Simulation summary

Within PBE0-D3(BJ)/SMD//B3LYP-D4 with 12 explicit outer waters, the solution-phase equilibrium NO3⁻ + [VO(H2O)5]²⁺ ⇌ [VO(NO3)(H2O)4]⁺ + H2O (solvent: water) (ligand, in any protonation state: nitrate) (remark: the same calculation in ωB97M-V/SMD missed its lab check; the method's mean absolute error on like measurements is 3.3 log units; a structure keeps a stray imaginary mode) is found to have a lg K for complex formation at 25 °C of 1.9.
the aqueous equilibrium [Ce(H2O)9]⁴⁺ + C2H4O7P2⁴⁻ ⇌ [Ce(C2H5O7P2)(OH)(H2O)4] + 4 H2O (ligand, in any protonation state: 1-hydroxyethane-1,1-diphosphonate) was studied in PBE0-D3(BJ)/SMD//B3LYP-D4 with no outer waters (remark: the same calculation in ωB97M-V/SMD missed its lab check; the method's mean absolute error on like measurements is 10.0 log units), where its lg K for complex formation at 25 °C equals 63.9.